Task: estimate the r2SCAN + T-matrix and Boltzmann transport result for bismuth on the silicon site (BiSi) in 4H-carborundum (4H phase, 1×10²⁰ cm⁻³ defects on Si h sites, charge state +1, without free-carrier scattering, orientationally averaged) (remark: this method missed its lab check on dopants that give free carriers; the defect's scattering is probably a little low).
Answer: lattice thermal conductivity at 300 K (free paths limited by boundaries to 20 nm) 25.8 W/(m K), lattice thermal conductivity at 300 K (free paths limited by boundaries to 100 nm) 55.0 W/(m K) and lattice thermal conductivity at 300 K (free paths limited by boundaries to 1000 nm) 83.8 W/(m K)